DFT results

Ni4Cu (space group I4/m), (110) surface, 7.8 Å film / EAM (force field) / surface energy per unit area: 2.15 J/m^2
SrMg11Pt (space group C2/m), calcium incorporated on the strontium sublattice (CaSr), 1/4 substitution / OFR2 (remark: doubtful: it includes the strain energy of another functional's geometry) / substitution energy E_sub: 0.15 eV